| crystal | space group | system | theory | remark | result |
|---|---|---|---|---|---|
| tetragonal PbTiO3 | P4mm | Ge substituting for O (1-fold site), 1 in 18 | DFT-PBEsol | - | total magnetic moment per cell 2 μ_B; largest local magnetic moment (spin contribution) 0.440 μ_B |
| strontium nickel phosphide SrNi$_6$P$_2$ | P4/mmm, No. 123 | neutral missing Ni atom (14-fold site), 36 atoms per supercell | DFT (r2SCAN) | doubtful | total magnetic moment per cell 6.952 μ_B |